r²SCAN+D4 predicts that monoclinic ScOBr (C2/m, monoclinic) has a net spin moment of 0.00 μ_B/atom.